DFT results

At the DFT (r2SCAN) level, a free-standing 1.23 nm diameter [001] nanowire of TiSi2 (space group Cmcm) (30 atoms per repeat, as Ti10Si20, 300 K, current along the wire, by projection on atomic spheres) (remark: very sensitive to the Fermi level) shows a share of the ballistic conductance (on the undercoordinated atoms) of 78.0 %.
At the hybrid DFT (HSE06) level, B_Si near the interface of SiO2 with the polar (0001) and (000-1) faces of 4H-SiC (1.5 Å into the 4H-SiC from interface 2, the C face, (000-1), of 4H-SiC against SiO2, at a site bonded to 4 C, Fermi level at the VBM of 4H-SiC, against α-rhombohedral B and Si) (remark: one site in one model; not checked against measurements) shows a formation energy (charge +1) of 1.65 eV, a formation energy (charge 0) of 2.36 eV and a formation energy (charge -1) of 3.33 eV.
According to optB86b-vdW on r2SCAN geometries, Y migration by the vacancy mechanism in Ni3Si (space group Pm-3m) (on Ni's site, paired with a vacancy of Ni, rich limits set by the pure elements or spontaneous vacancies, ignoring other compounds) (remark: the same calculation in r2SCAN missed its lab check; diffusion in real samples may be far faster) has an activation energy of diffusion with equilibrium vacancies (Ni-rich) of 2.08 eV and an activation energy of diffusion with equilibrium vacancies (Si-rich) of 1.48 eV.
According to PBEsol on r2SCAN+rVV10 geometries, a short-circuited metal-ferroelectric-metal capacitor of P4mm KNbO3(001) with SrO-terminated SrNbO3(001) as the metal (17 cation planes thick, ending in NbO2, cubic perovskite SrNbO3 strained to fit the film, started as one domain, polarity named as it started) (remark: the same calculation in HSE06 missed its lab check; the film split into two opposed domains, so its polarization and field are only means; sensitive to the k-mesh; carriers spilled into the film in r2SCAN+rVV10, so barriers and fields reflect a pinned band edge, not the interface; rough, as the potential in the film isn't linear) has an electron barrier (interface that the polarization points away from) of -0.51 eV, an electron barrier (interface that the polarization points toward) of -0.42 eV, a hole barrier (interface that the polarization points away from) of 2.04 eV and a hole barrier (interface that the polarization points toward) of 1.94 eV.
According to HSE06 ΔSCF on r2SCAN geometries, an O atom (of a hydroxyl; neighbours Zn at 1.93 Å (which has 4 O), Zn at 1.96 Å (4 O); H at 0.985 Å; 0.99 Å from the defect) at interstitial H (charge -1; as a hydroxyl; nearest metals Zn at 2.4 Å, In at 2.5 Å, Zn at 2.6 Å, Zn at 3.0 Å and In at 3.0 Å) in amorphous mixed oxide of indium, gallium and zinc in the atomic proportions 2:1:2 (remark: a learned potential made the glass; it may ionize in a larger cell; metals trap two of the electrons, and in HSE06 such forms are almost never as stable as charge +1; includes a lasting rearrangement of the glass; without the cell's charged background, about 0.2 eV higher per unit of positive charge) has a core-level O 1s binding-energy shift (relative to its element's mean in the defect-free film) of 0.79 eV.
At the r2SCAN+rVV10 level, Be and Ge co-doped wurtzite GaN (12.5% and 12.5% of cation sites, respectively) (stress-free, one quasi-random Ga36Be6Ge6N48 cell, uniform polarization reversal through the layered hexagonal structure) shows a volume per cation site (at the transition state) of 21.51 Å³, a c/a ratio (at the transition state) of 1.478 and a calculated band gap (at the transition state) of 1.36 eV.
At the ωB97M-V/SMD//B3LYP-D4 level, H3PO4-mediated Ge–Si bond hydrolysis in Ge(SiH3)2(OH)–SiH3 (SiGe cluster model) in water (3 further explicit waters, etchant at 1 mol/L, direct path with no adduct) (remark: this method missed its lab check; ωB97M-V's barriers for Ge and SiGe are far above those from measured etch rates) shows a Gibbs energy barrier at 25 °C (largest rise from the reactants or any minimum reached first) of 174.2 kJ/mol, a log10 of the Eyring rate per bond in s⁻¹ (25 °C, 1 mol/L of etchant) of -17.7 and a log10 of the second-order Eyring rate constant per bond in L mol⁻¹ s⁻¹ (25 °C, dilute limit) of -17.7.
At the r2SCAN ΔSCF on r2SCAN+rVV10 geometries level, an F atom (in F4Mo; bonded to Mo) of reacted MoF6 (split into F4Mo (on Al and N) and 2 × F (on Al)) on pristine AlN(10-10) (coverage 1.08 per nm²) (remark: its lab check passed, but had no case like this; other products may be lower; less sure, as electrons probably drifted into a level that the hole pulls down) shows a core-level F 1s binding energy (from the vacuum level of the adsorbate-free surface, calibrated to one measured line) of 689.68 eV.
At the transition-state theory on r2SCAN+rVV10 level, the reaction Si-Si + H2 → Si-H + H-Si of one molecule with one Si-Si bond in x = 1.75 composition of a-SiOₓ modeled by Si40O70 (at one 2.35 Å bond picked as typical, with the attacked Si bonded to 3 O and 1 Si, and the leaving Si to 3 O and 1 Si at angles of 105°, 112° and 116° to the bond) (remark: not checked against measurements; the glass is a bond-switching model; other bonds change too; no tunnelling or back reaction) shows a log10 of the prefactor in s⁻¹ (including the zero-point term, 900 °C) of 9.5.
At the hybrid DFT (HSE06) level, the (H(i) + C(N)) complex in disilicon dinitride oxide (Si2N2O) (space group Cmc2_1, #36) (in its lowest form at each charge) (remark: not checked against measurements) shows a change in formation energy at a hydrostatic volume change of -1.5% (charge 0) of 32 meV, a change in formation energy at a hydrostatic volume change of +1.5% (charge 0) of -39 meV, a change in formation energy at -2% biaxial strain in the (001) plane (charge 0) of 4 meV, a change in formation energy at +2% biaxial strain in the (001) plane (charge 0) of -73 meV, a change in formation energy at -1% strain under uniaxial stress along [100] (charge 0) of 0 meV and a change in formation energy at +1% strain under uniaxial stress along [100] (charge 0) of -4 meV.
At the r2SCAN ΔSCF on r2SCAN+rVV10 geometries level, a surface Ta atom (bonded to 10 Ta, and to Cl of the adsorbate; 0.1 Å above the adsorbate-free surface's top heavy atom; one of 3 alike) beside the adsorbed product of the step SiH2Cl2 → SiH2Cl* + Cl* on pristine Ta(110) (coverage 0.81 per nm²) (remark: its lab check passed, but had no case like this; the product may have lower forms) shows a core-level Ta 4f7/2 binding energy (from the Fermi level, calibrated to one measured line) of 22.13 eV, a core-level Ta 4f7/2 binding-energy shift (relative to the substrate's own line) of 0.56 eV, an initial-state part of the Ta 4f7/2 shift (relative to the substrate's own line) of 0.67 eV and a final-state (screening) part of the Ta 4f7/2 shift (relative to the substrate's own line) of -0.11 eV.
According to PBEsol on HSE06 geometries, the (Sn(Ga) + Fe(Ga)) complex in wurtzite gallium nitride (space group P6_3mc, #186) (charge 0, spin 2, about Cs symmetry, nucleus: Sn with 4 N at 2.00 to 2.07 Å, part of the defect, 3.25 Å from the atom with the most spin) has a net spin on the atom (in its Voronoi cell) of -0.002 electrons.